Relaxed structures from a DFT study of a Si vacancy near the interface of HfSiO4 on Si(001)

They can include metastable forms and reference structures, such as a clean host or a free molecule. Learned potentials proposed many of the starting structures, and made any amorphous part.

A periodic cell (H4Hf19O88Si122, charge -1, net moment 1 μB), relaxed in HSE06:
233
Lattice="10.8885 0 0 0 10.8885 0 -1.2979 0.0441 32.6726" pbc="T T T"
O 1.198 3.91 0.131
O 3.589 6.79 0.124
O 9.253 1.396 0.191
Si 0.25 5.199 0.511
Si 4.821 5.748 0.479
Si 5.622 10.22 0.497
Si 10.354 0.315 0.74
Si 8.114 2.469 0.672
Si 7.421 8.625 0.687
Si 2.273 2.858 0.807
Si 2.547 7.901 0.765
Si 6.485 1.211 1.809
Si 9.328 4.149 1.786
Si 6.444 6.842 1.846
Si 3.845 4.125 1.95
Si 3.841 9.498 1.905
Si 9.186 9.542 1.934
Si 1.039 1.382 2.101
Si 1.103 6.705 2.106
Si 7.883 5.456 3.139
Si 5.191 2.656 3.195
Si 10.575 2.81 3.348
Si 5.119 8.117 3.333
Si 10.553 8.143 3.272
Si 2.465 10.852 3.283
Si 7.853 10.884 3.328
Si 2.504 5.402 3.43
Si 6.559 4.052 4.548
Si 3.808 1.354 4.622
Si 9.188 6.784 4.613
Si 1.077 9.491 4.62
Si 9.222 1.383 4.662
Si 1.081 4.072 4.733
Si 6.499 9.5 4.67
Si 3.818 6.794 4.752
Si 2.444 2.677 6.029
Si 7.871 2.731 6.004
Si 5.213 5.391 5.996
Si 10.573 5.457 6.008
Si 7.862 8.132 6.014
Si 2.415 8.164 6.038
Si 5.144 10.882 6.007
Si 10.612 10.874 5.981
Si 9.251 9.495 7.348
Si 1.079 1.321 7.385
Si 6.513 1.357 7.356
Si 3.82 4.053 7.356
Si 9.239 4.073 7.375
Si 1.046 6.803 7.374
Si 6.531 6.761 7.396
Si 3.782 9.531 7.385
Si -0.288 2.699 8.726
Si 5.167 2.707 8.733
Si 2.431 5.427 8.685
Si 5.148 8.148 8.722
Si 7.884 10.867 8.686
Si 7.891 5.407 8.765
Si -0.3 8.138 8.752
Si 2.437 10.876 8.771
Si 9.216 1.335 10.072
Si 3.828 1.362 10.111
Si 6.518 4.048 10.123
Si 1.096 4.069 10.068
Si 9.25 6.75 10.134
Si 3.766 6.785 10.067
Si 1.052 9.511 10.104
Si 6.534 9.512 10.065
Si 2.474 2.753 11.441
Si 5.14 5.446 11.429
Si 2.414 8.138 11.443
Si 7.882 8.15 11.435
Si -0.329 10.868 11.438
Si 5.226 0.015 11.452
Si 7.844 2.636 11.483
Si -0.274 5.351 11.489
Si 1.074 1.376 12.709
Si 3.846 9.514 12.723
Si 9.244 3.928 12.842
Si 3.842 4.098 12.85
Si 1.06 6.771 12.82
Si 6.494 6.803 12.783
Si 9.166 9.542 12.819
Si 6.589 1.26 12.958
Si 2.449 10.891 13.984
Si 7.849 5.373 14.058
Si -0.346 8.159 14.113
Si -0.29 2.544 14.25
Si 5.184 2.709 14.231
Si 2.482 5.499 14.189
Si 5.188 8.246 14.158
Si 8.074 0.035 14.399
Si 0.928 9.719 15.332
Si 1.05 4.114 15.389
Si 9.05 6.854 15.414
Si 3.645 1.397 15.468
Si 3.771 6.972 15.534
Si 6.556 4.113 15.569
Si 6.533 9.538 15.664
Si -0.465 0.739 15.888
Si -0.498 5.381 16.564
Si 5.546 5.939 16.693
Si 1.939 2.47 16.778
Si 8.42 3.098 16.757
Si 2.579 8.684 16.772
Si 4.869 10.824 16.798
H 9.418 0.369 16.905
O 0.714 1.385 16.937
Si 7.272 7.581 16.867
O 9.362 4.336 17.313
O 3.752 9.729 17.506
O 0.328 6.268 17.648
O 8.254 2.132 18.034
O 5.316 0.842 18.107
H 5.197 5.557 18.083
O 2.247 2.835 18.333
O 2.021 8.298 18.273
O 7.612 7.543 18.487
Hf 0.577 7.197 19.299
Si 4.769 1.028 19.606
O 3.143 0.667 19.674
O 9.907 8.601 19.741
O -0.293 0.477 19.783
Hf 3.166 9.441 19.818
Hf 8.851 1.764 19.89
Hf 1.511 2.13 20.028
O 9.809 5.917 20.01
O 4.144 7.773 20.048
O 5.076 2.478 20.227
O -0.129 3.287 20.163
O 7.537 0.425 20.279
O 4.353 5.086 20.259
O 1.962 6.276 20.283
Hf 8.238 7.326 20.33
O 8.318 3.66 20.436
O 1.265 9.234 20.364
Si -0.23 9.877 20.473
O 5.219 10.577 20.466
Si 9.7 4.419 20.716
Si 3.521 6.415 20.706
Si 4.25 3.659 21.009
O 2.708 3.228 21.096
O 7.59 9.016 21.25
Si 6.637 10.403 21.41
O 7.062 6.257 21.662
O 1.38 0.972 21.908
O -0.644 9.949 22.029
O 9.344 1.687 22.095
O 3.178 9.787 22.058
O 9.939 4.765 22.29
O 3.62 6.638 22.284
O 9.293 7.398 22.349
O 4.909 3.907 22.505
O 6.926 0.6 22.63
O 5.747 9.277 22.606
Si 2.663 0.307 22.719
O 3.81 1.383 22.949
Si 8.031 1.697 23.101
Si 9.654 6.07 23.213
Hf 7.343 8.035 23.176
Hf -0.194 0.41 23.297
Hf 6.564 5.073 23.318
Hf 4.13 8.237 23.314
O 7.341 3.131 23.365
O 5.739 6.987 23.879
O 2.086 7.997 24.039
O 8.253 5.928 24.057
O 1.839 10.902 24.099
Hf 4.579 2.707 24.202
O 0.044 6.2 24.171
O 8.902 1.012 24.34
O 7.848 9.145 24.669
Si 1.333 6.829 24.888
O -0.246 10.041 24.948
O 5.674 1.329 25.029
O 5.635 4.403 25.179
O 2.418 5.672 25.244
O 3.957 9.22 25.189
O 3.023 3.139 25.343
Hf 1.729 9.446 25.716
Hf 8.855 10.336 25.793
Si 2.528 4.397 26.231
O 0.942 7.696 26.196
Si 5.905 1.11 26.587
Si 4.508 9.282 26.715
O 7.438 0.686 26.931
O -1.065 1.178 26.983
O 1.08 4.26 26.968
O 5.626 8.172 27.09
O 5.054 10.744 27.087
Hf 5.713 4.43 27.216
O 1.194 10.644 27.208
O 5.622 2.505 27.316
O 8.979 9.197 27.421
O 3.594 4.618 27.465
O 3.15 9.121 27.556
Si 0.202 0.767 27.843
O 7.628 4.706 27.762
O 1.122 2.001 28.434
Si 5.789 7.65 28.64
Hf 8.405 1.084 28.693
O 5.19 6.138 28.668
Hf 0.596 4.082 28.809
O 9.566 3.193 28.909
Si 8.476 8.89 28.914
Si 8.642 4.579 29.012
O 7.377 7.687 28.996
O 3.528 0.831 29.112
O -0.928 5.587 29.095
O -0.59 0.282 29.205
O 7.846 10.258 29.491
Si 2.298 1.681 29.615
O 5.251 3.802 29.593
O 4.899 8.553 29.616
Hf 3.684 5.029 29.736
O 1.609 5.699 29.678
Hf 3.345 9.767 29.715
O 7.173 2.065 29.797
O -1.092 8.487 29.84
O 2.402 3.295 29.915
O 1.609 8.773 29.963
O 7.723 4.532 30.354
Hf 0.161 6.991 30.444
Si 6.553 3.38 30.462
O 1.563 0.658 30.643
Hf 0.183 10.082 30.773
O 3.961 5.37 31.627
O 3.845 10.237 31.616
O -0.944 6.065 31.772
O 6.137 3.159 31.997
H 6.546 8.265 31.991
O 0.407 8.396 32.089
O -1.038 10.758 32.099
H 1.668 2.203 32.378

A periodic cell (H8Hf38O176Si245, charge +2), relaxed in HSE06:
467
Lattice="10.8885 10.8885 0 -10.8885 10.8885 0 -1.2979 0.0441 32.6726" pbc="T T T"
O 1.176 3.934 0.111
O 3.589 6.819 0.115
O 1.167 14.819 0.123
O 3.585 17.71 0.111
O -1.648 12.316 0.18
O 9.237 12.313 0.173
Si 0.234 5.23 0.474
Si 4.816 5.77 0.45
Si 5.611 10.243 0.467
Si -5.275 10.251 0.468
Si 0.23 16.12 0.481
Si 4.812 16.662 0.453
Si -2.791 13.392 0.642
Si 8.097 13.39 0.635
Si 2.539 7.927 0.739
Si -3.477 8.661 0.657
Si 7.41 8.653 0.657
Si -0.545 11.237 0.724
Si 10.342 11.231 0.708
Si 2.536 18.821 0.734
Si 2.26 2.885 0.768
Si 2.246 13.772 0.794
Si -1.579 4.187 1.739
Si -4.459 6.879 1.816
Si 6.431 6.873 1.819
Si -4.415 12.134 1.776
Si 6.472 12.132 1.769
Si -1.582 15.075 1.752
Si 3.83 4.15 1.914
Si -7.058 9.53 1.87
Si 3.829 9.525 1.877
Si -1.719 9.579 1.911
Si 9.171 9.576 1.902
Si 3.826 15.044 1.922
Si 1.025 1.413 2.065
Si 1.089 6.73 2.074
Si 1.011 12.307 2.103
Si 1.091 17.624 2.074
Si -3.016 5.492 3.102
Si -3.023 16.376 3.114
Si -0.347 8.176 3.237
Si -8.434 10.885 3.245
Si -5.712 13.574 3.164
Si 5.179 13.573 3.16
Si -0.348 19.067 3.236
Si -0.329 2.853 3.298
Si 5.104 8.146 3.305
Si -5.784 8.158 3.302
Si -3.055 10.925 3.3
Si 2.455 10.877 3.259
Si 7.838 10.922 3.29
Si -0.351 13.749 3.332
Si 2.492 5.428 3.394
Si 2.488 16.327 3.402
Si -4.35 14.971 4.517
Si 6.547 14.977 4.502
Si -1.714 6.821 4.574
Si -4.409 9.543 4.636
Si 1.061 9.517 4.59
Si 6.486 9.536 4.628
Si -7.098 12.276 4.587
Si -1.712 12.323 4.641
Si 3.799 12.276 4.588
Si 9.204 12.322 4.606
Si -1.711 17.709 4.576
Si 1.064 20.416 4.577
Si 1.063 4.105 4.691
Si 3.8 6.82 4.719
Si 1.065 15.003 4.705
Si 3.801 17.725 4.716
Si -0.295 10.927 5.922
Si 10.596 10.927 5.916
Si 5.203 16.32 5.945
Si 2.428 2.714 5.988
Si -0.327 5.494 5.967
Si -3.038 8.176 5.968
Si 2.399 8.184 6.01
Si 7.844 8.165 5.97
Si -5.766 10.923 5.98
Si 5.134 10.908 5.973
Si 2.433 13.6 5.987
Si -3.074 13.657 6.007
Si 7.862 13.664 5.962
Si -5.695 16.305 5.963
Si -0.339 16.387 5.982
Si 2.401 19.101 6.006
Si 1.052 1.361 7.333
Si -1.67 4.127 7.333
Si -4.374 6.807 7.339
Si -1.658 9.565 7.277
Si 3.769 9.559 7.344
Si 9.24 9.556 7.274
Si 1.062 12.244 7.331
Si 6.505 12.291 7.307
Si -7.097 14.975 7.327
Si -1.672 14.999 7.341
Si 3.816 14.981 7.296
Si -4.376 17.683 7.348
Si 1.046 17.732 7.338
Si 1.025 6.824 7.35
Si -7.119 9.575 7.36
Si -4.455 12.289 7.375
Si -3.025 10.913 8.642
Si 7.861 10.878 8.634
Si 2.434 16.345 8.637
Si -0.291 2.756 8.676
Si 2.423 5.445 8.674
Si -3.012 5.474 8.716
Si -5.749 8.185 8.687
Si -0.31 8.225 8.667
Si 5.129 8.168 8.681
Si -8.484 10.93 8.731
Si 2.42 10.91 8.712
Si -0.298 13.623 8.677
Si 5.162 13.642 8.676
Si -3.032 16.328 8.72
Si -0.342 19.086 8.678
Si -5.843 13.628 8.78
Si -1.697 1.414 10.008
Si -7.112 6.8 10.023
Si 3.752 6.816 10.044
Si -1.671 6.891 10.027
Si 6.516 9.537 10.023
Si -4.372 9.565 10.02
Si -1.683 12.261 10.017
Si 3.814 12.287 10.023
Si 1.099 14.985 10.005
Si -1.657 17.709 10.045
Si -4.378 4.102 10.057
Si 1.058 4.105 10.069
Si -9.793 9.514 10.062
Si 1.058 9.536 10.053
Si -4.414 14.97 10.081
Si -7.259 12.303 10.208
Si -0.523 21.595 11.221
Si -0.273 5.548 11.338
Si -3.042 2.72 11.427
Si -5.749 5.465 11.405
Si -8.473 8.116 11.423
Si -3.025 8.217 11.422
Si 2.421 8.184 11.425
Si -0.321 10.905 11.364
Si 5.176 10.925 11.367
Si -5.722 10.951 11.374
Si -3.048 13.586 11.41
Si 2.488 13.664 11.377
Si -5.789 16.341 11.402
Si -0.263 16.346 11.352
Si -3.05 19.032 11.386
Si 2.192 2.761 11.685
Si -1.557 4.096 12.614
Si -7.014 9.499 12.641
Si 1.098 12.27 12.619
Si -4.365 6.801 12.746
Si 3.835 9.567 12.71
Si -1.652 14.994 12.653
Si 1.077 6.819 12.806
Si -1.655 9.569 12.781
Si -4.402 12.245 12.836
Si 6.488 12.237 12.815
Si 3.837 14.994 12.811
Si 1.071 17.64 12.801
Si -4.429 17.698 12.778
Si -1.704 20.385 12.817
Si -7.108 15.01 12.854
Si 0.13 2.712 13.575
Si -0.237 13.641 13.916
Si -2.967 5.368 14.033
Si 2.449 10.945 13.988
Si -3.036 16.285 14.032
Si -0.308 8.191 14.134
Si 5.191 8.281 14.139
Si -8.255 10.767 14.118
Si -0.316 19.004 14.122
Si 2.501 5.536 14.214
Si -5.706 8.217 14.164
Si -3.034 10.868 14.189
Si 7.877 10.897 14.18
Si 5.168 13.623 14.219
Si -5.714 13.658 14.219
Si 2.476 16.334 14.194
Si -1.357 1.476 15.009
Si 1.105 4.011 15.309
Si -9.744 9.509 15.341
Si -1.582 12.337 15.278
Si -1.765 6.832 15.401
Si 1.161 9.57 15.366
Si 1.054 14.913 15.401
Si -1.799 17.701 15.42
Si -4.219 4.022 15.529
Si -7.011 6.824 15.537
Si -7.184 12.303 15.479
Si 3.678 12.281 15.489
Si 3.886 6.917 15.551
Si -4.274 14.972 15.576
Si -4.331 9.478 15.654
Si 6.559 9.525 15.684
Si -0.447 5.295 16.512
Si -11.003 11.083 16.479
Si -0.132 11.073 16.564
Si -0.489 16.184 16.569
Si -2.381 2.922 16.661
Si -5.212 5.825 16.68
Si -5.247 16.786 16.702
Si -8.114 8.503 16.817
Si 2.746 8.56 16.808
Si -5.961 10.763 16.805
Si 4.909 10.811 16.814
Si -8.881 13.324 16.846
Si -2.524 13.851 16.796
Si -3.533 7.522 16.87
Si 2.009 13.323 16.871
Si -3.542 18.45 16.881
O -1.466 4.189 17.161
O -9.966 12.126 17.233
O -1.518 15.086 17.222
O 0.906 12.143 17.3
O -7.015 9.625 17.453
O 3.857 9.666 17.492
H -0.963 21.267 17.466
O 0.395 6.124 17.615
H -0.898 10.323 17.588
O 0.327 17.069 17.647
O -2.472 1.933 17.921
H -5.597 5.46 18.065
O -5.533 11.688 18.085
O 5.363 11.727 18.098
O -2.681 12.937 18.099
H -5.627 16.425 18.088
O -8.831 8.235 18.245
O 2.066 8.23 18.249
O -8.545 13.836 18.329
O 2.351 13.852 18.353
O -3.238 7.532 18.471
O -3.23 18.434 18.481
Hf 0.603 7.146 19.261
Hf 0.601 18.045 19.294
O -7.721 11.53 19.597
O 3.163 11.545 19.614
Si -6.09 11.888 19.592
Si 4.792 11.901 19.598
O -0.95 8.545 19.744
O -0.951 19.445 19.746
O -11.172 11.313 19.791
O -0.32 11.327 19.819
Hf -2.02 1.689 19.879
Hf 3.204 9.433 19.915
O -1.065 5.873 19.953
O -6.722 7.739 20.014
O 4.158 7.743 20.032
Hf -7.674 9.433 19.967
Hf -2.046 12.606 19.962
Hf -9.34 13 20.009
Hf 1.537 13.005 20.008
O -1.057 16.772 19.998
O -0.087 3.255 20.125
O 7.511 11.284 20.247
O -5.79 13.342 20.197
O 5.101 13.346 20.22
O -0.105 14.147 20.156
O -6.527 15.949 20.235
O 4.373 15.946 20.246
O -2.539 3.606 20.32
O 1.969 6.257 20.278
O -9.601 9.187 20.349
O 1.282 9.211 20.328
O -3.39 11.284 20.298
O 1.984 17.137 20.277
Hf -2.631 7.287 20.355
O -2.548 14.529 20.438
Hf -2.629 18.18 20.36
Si -0.219 9.831 20.489
O -5.684 10.543 20.469
O 5.209 10.548 20.456
Si -0.208 20.718 20.49
Si -1.172 4.375 20.661
Si 3.536 6.387 20.701
Si -1.163 15.279 20.719
Si 3.547 17.276 20.698
Si -6.609 14.524 20.996
Si 4.27 14.523 21.007
O -8.152 14.083 21.078
O 2.727 14.086 21.087
O 7.611 8.998 21.248
O -3.284 8.985 21.255
Si -4.257 10.361 21.442
Si 6.636 10.37 21.412
O -3.816 6.222 21.645
O -3.819 17.126 21.65
O -9.478 11.842 21.872
O 1.391 11.843 21.879
O -1.542 1.646 22.04
O 3.181 9.777 22.049
O -0.616 9.9 22.046
O -0.607 20.797 22.043
O -7.702 9.779 22.067
O -1.559 12.541 22.1
O -0.969 4.719 22.239
O -7.244 6.634 22.269
O 3.637 6.615 22.274
O -1.576 7.353 22.307
O -0.925 15.63 22.289
O -1.582 18.258 22.327
O -5.956 14.775 22.486
O 4.92 14.774 22.502
O -5.138 9.24 22.599
O 5.751 9.252 22.586
O 6.933 11.472 22.61
Si -8.209 11.204 22.727
Si 2.664 11.192 22.717
O -3.965 11.452 22.654
O -7.051 12.264 22.923
O 3.817 12.258 22.929
Si -2.864 12.554 23.124
Si 8.048 12.564 23.069
Si -1.213 6.025 23.177
Hf -3.517 7.998 23.185
Si -1.214 16.938 23.208
Hf -3.529 18.906 23.181
O -3.496 3.127 23.315
Hf -4.305 5.026 23.33
Hf 4.15 8.202 23.332
Hf -11.064 11.281 23.298
Hf -0.188 11.27 23.308
Hf -4.311 15.933 23.33
Hf -6.723 8.191 23.361
O -3.539 13.997 23.369
O -5.128 6.963 23.894
O 5.753 6.973 23.883
O -2.611 5.916 24.033
O -8.775 7.994 24.037
O 2.103 7.988 24.017
O -2.621 16.808 24.044
O 0.081 6.16 24.105
O -9.04 10.915 24.095
O 1.838 10.894 24.09
Hf -6.306 13.591 24.206
Hf 4.544 13.592 24.208
O 0.063 17.091 24.156
O -1.975 11.88 24.346
O 8.926 11.895 24.306
O -3.021 9.131 24.649
O 7.86 9.152 24.643
Si 1.347 6.81 24.853
O -0.241 10.025 24.948
Si 1.349 17.717 24.884
O -0.234 20.927 24.938
O -5.223 12.205 25.025
O 5.669 12.226 25.006
O -5.25 4.378 25.155
O 2.441 5.665 25.214
O -6.914 9.232 25.188
O 3.964 9.216 25.172
O -5.252 15.283 25.159
O 2.434 16.56 25.231
O -7.867 14.017 25.331
O 2.994 14.018 25.343
Hf -9.147 9.445 25.728
Hf 1.729 9.426 25.72
Hf -2.03 10.318 25.805
Hf 8.863 10.337 25.788
Si 2.529 4.395 26.213
O 0.934 7.671 26.159
Si 2.516 15.287 26.227
O 0.951 18.584 26.189
Si -4.981 11.998 26.585
Si 5.904 12 26.565
Si -6.372 9.293 26.717
Si 4.512 9.287 26.699
O 1.076 4.275 26.938
O -3.449 11.566 26.918
O 7.437 11.572 26.9
O -1.068 1.182 26.953
O -1.067 12.059 26.965
O 1.065 15.17 26.954
O -5.257 8.182 27.089
O 5.633 8.184 27.076
O -5.838 10.754 27.1
O 5.042 10.755 27.065
Hf -5.18 4.432 27.217
O -9.702 10.647 27.204
O 1.182 10.628 27.206
Hf -5.176 15.326 27.217
O -5.249 13.4 27.301
O 5.632 13.394 27.298
O -1.921 9.177 27.418
O -7.297 15.506 27.449
O -1.915 20.078 27.398
O -7.744 9.127 27.538
O 3.145 9.117 27.529
O 3.588 15.505 27.454
O -3.27 4.729 27.745
O -3.264 15.616 27.748
Si -10.692 11.673 27.822
Si 0.2 11.659 27.829
O -9.771 12.907 28.406
O 1.122 12.897 28.407
Si -5.109 7.66 28.642
Si 5.785 7.662 28.627
O -5.71 17.041 28.648
O -5.716 6.151 28.657
Hf -2.488 11.99 28.682
Hf 8.395 11.991 28.669
Hf 0.591 4.1 28.779
Hf 0.59 14.98 28.795
O -1.328 3.215 28.879
Si -2.428 8.898 28.917
O -1.329 14.098 28.891
Si -2.423 19.789 28.895
Si -2.249 4.601 28.991
O -3.526 7.697 29.014
Si -2.249 15.486 28.997
O -3.519 18.585 28.992
O -0.93 5.61 29.074
O -7.37 11.735 29.09
O 3.521 11.725 29.089
O -0.929 16.492 29.082
O -11.491 11.197 29.184
O -0.596 11.191 29.195
O -3.049 10.276 29.479
O 7.838 10.275 29.46
O 1.607 5.718 29.65
O -6.007 8.568 29.607
O 4.889 8.567 29.598
Si -8.599 12.587 29.59
Si 2.294 12.58 29.593
O -5.638 14.71 29.559
O 5.251 14.707 29.555
Hf 3.673 5.045 29.711
Hf -7.556 9.785 29.693
Hf 3.334 9.776 29.688
Hf 3.672 15.931 29.717
O 1.606 16.601 29.661
O -1.102 8.51 29.838
O -3.719 12.969 29.788
O 7.17 12.968 29.784
O -1.099 19.397 29.82
O -9.294 8.789 29.942
O 1.593 8.788 29.94
O -8.495 14.201 29.894
O 2.396 14.193 29.899
O -3.167 4.55 30.335
O -3.168 15.439 30.339
Si -4.34 3.4 30.432
Hf 0.16 7.015 30.408
Si -4.341 14.289 30.437
Hf 0.157 17.902 30.409
O -9.336 11.565 30.619
O 1.558 11.564 30.628
Hf -10.718 10.104 30.744
Hf 0.176 10.105 30.76
O 3.956 5.387 31.606
O 3.827 10.249 31.595
O -7.058 10.265 31.596
O 3.956 16.271 31.612
O -0.95 6.098 31.746
O -0.951 16.984 31.751
H -4.344 8.299 31.966
H 6.539 8.289 31.965
O -4.769 14.077 31.973
O 6.118 14.075 31.966
O 0.403 8.421 32.072
O -11.937 10.782 32.076
O -1.031 10.791 32.1
O 0.397 19.313 32.068
H -9.236 13.116 32.341
H 1.631 13.096 32.374
